Task: estimate the HSE06 result for Be1 Ge2 N4 Zn1 (space group I-4) (under 3 GPa pressure).
Answer: calculated lowest direct bandgap 3.921 eV

Q: What does TPSS give for In4 N3 Te1 (space group Pm-3m) (remark: doubtful: it includes the strain energy of another functional's geometry)?
A: The ΔE_f is 0.86 eV atom⁻¹.

Q: What does r²SCAN give for MgIn2Se2Te2 (space group C2)?
A: The ΔE_f is -0.77 eV atom⁻¹.

Q: What does GGA-PBEsol give for PtV2Si2 (space group P4/mbm) (on the lattice of PtNi2Si2)?
A: The electronic density of states near the Fermi level (within about 0.2 eV) is 0.844 states/eV per atom.

Task: estimate the r²SCAN result for Al2 As3 In2 P1 (space group Cm).
Answer: lowest q = 0 optical phonon frequency ν_opt (minus sign if imaginary) 48.32 cm-1

Q: What does SevenNet-0 (machine-learned potential) give for Sc2BiO2 (space group I4/mmm) (remark: without LO-TO splitting)?
A: The highest-frequency Γ mode without LO–TO splitting is 434 cm-1.

Task: estimate the r²SCAN+D3(BJ) result for Pt1 S2 Se1 Sn1 Te1 (space group Cm).
Answer: ω_max(Γ) of the simulation cell 302.0 cm-1 and excess enthalpy over a mechanical mixture of Cm Pt2S2SeTe and Cm Sn2S2SeTe -37.88 meV/atom

Q: What does LDA give for B1 Ba2 Cl1 N2 (space group R-3m) (remark: doubtful)?
A: The hole conductivity effective mass (directional harmonic mean) is 1.937 m_0.

Q: What does LDA give for Ti2C (space group Fd-3m)?
A: The electronic density of states near the Fermi level (within about 0.4 eV) is 0.554 states/eV per atom.

Experimentally, unstrained Mg2GeO4 (spinel, Fd-3m) has a density of 4.389 g/cm³ (single crystal, 298 K).
Q: What does r²SCAN give for Mg2GeO4 (space group Fd-3m) (-2% biaxial strain in the (001) plane)?
A: The mass per unit volume is 4.494 g cm⁻³, the mean nearest-neighbour (NN) spacing is 1.846 Å, the shortest Ge nearest-neighbour distance is 1.772 Å, the maximum distance from Ge to its first-shell neighbors is 1.772 Å and the strain along the (001) plane normal is 1.613 %.

Q: What does r²SCAN+SOC give for the scandium rhodium germanide Sc2Rh3Ge (space group R-3m)?
A: The electronic density of states near the Fermi level (within about 0.2 eV) is 0.605 states/eV per atom.

Q: What does DD-RSH-CAM give for the magnesium cadmium tungsten oxide MgCd2WO6 (space group R3) (under 7.5 GPa pressure)?
A: The calculated band gap is 5.18 eV.